Simulation summary

We ran DFT-HSE06 on orthorhombic IrAgCu2Al4 (#35) and found that its electronic DOS in a window of about ±0.2 eV centered on the Fermi energy is 0.240 states/eV per atom.